DFT results

According to transition-state theory on rev-vdW-DF2//r²SCAN+rVV10, the reaction Zr-O-H* + ZrCl4 → Zr-O-ZrCl3* + HCl (next cycle's ligand exchange; following O-H* + ZrCl4 → O-ZrCl3* + HCl and then O-ZrCl3* + H2O → O-ZrCl2(OH)* + HCl and then O-ZrCl2(OH)* + H2O → O-ZrCl(OH)2* + HCl and then O-ZrCl(OH)2* + H2O → O-Zr(OH)3* + HCl; the grafted Zr is bonded to one O and one OH of the surface) on α-cristobalite SiO2(101) with 4.9 single silanols per nm² (1.63 nm² cell) (remark: r2SCAN+rVV10 missed its lab check on barriers; a lower path may exist; the products lie above the transition state) has a lg(k/s⁻¹) for passage over the barrier from the adsorbed state at 100 °C of 0.4, a lg(k/s⁻¹) for passage over the barrier from the adsorbed state at 200 °C of 3.0, a lg(k/s⁻¹) for passage over the barrier from the adsorbed state at 300 °C of 4.7 and a lg(k/s⁻¹) for passage over the barrier from the adsorbed state at 400 °C of 5.9.